According to r2SCAN, Ga2AsBi (space group R3m) has an average DOS within approximately ±0.2 eV of the Fermi level of 0.070 states/eV per atom.

At the MS0 level, InAu2Sb (space group R-3m) shows an average DOS within approximately ±0.2 eV of the Fermi level of 0.428 states/eV per atom and a mean carrier speed at the Fermi energy of 11.44 10⁵ m/s.

According to PBEsol, Heusler TiPd2Sn has an average DOS within approximately ±0.2 eV of the Fermi level of 0.618 states/eV per atom and a mean carrier speed at the Fermi energy of 3.378 10⁵ m/s.

At the HSE06 level, Hf3ZrC4 (space group Pm-3m) shows an average DOS within approximately ±0.2 eV of the Fermi level of 0.061 states/eV per atom.